DFT results

When Sr2Pd3As3 in Immm is calculated with r²SCAN, the C44 is 38.5 GPa, the C55 is 38.7 GPa and the C66 is 32.1 GPa.

When Na3B7O12 in P-1 is calculated with r²SCAN, the C44 is 14.4 GPa, the C55 is 27.9 GPa, the C66 is 54.5 GPa, the C14 is -13.1 GPa, the C15 is 12.9 GPa and the C16 is -11.9 GPa.